La2Ni4GaSi3 in P-4m2, neutral Ni vacancy (site 3 of 3), 30-atom cell, from the pure elements
functional: TM
remark: doubtful: it includes the strain energy of another functional's geometry
E_form: 1.50 eV

orthorhombic SiAs2 in Pbam, sheet, 2 layers
functional: HSE06+D3
ionization energy: 5.59 eV

La2Pd3NiGa2 in P3m1, neutral Pd_i defect, 32-atom supercell
functional: r2SCAN
remark: doubtful: a label or description may not fit the structure that was computed
density of states N(E) averaged over approximately EF ± 0.4 eV: 0.572 states/eV per atom

C15 TaCo2, Al_Co defect, site fraction 1/16
functional: HSEsol
remark: doubtful: the run may have ended in a false, metastable or unconverged electronic or spin state
density of states N(E) averaged over approximately EF ± 0.4 eV: 0.449 states/eV per atom
spin polarisation near the Fermi level: 19.42 %
net spin magnetisation per cell: 35.46 μ_B
maximum local spin moment: 2.193 μ_B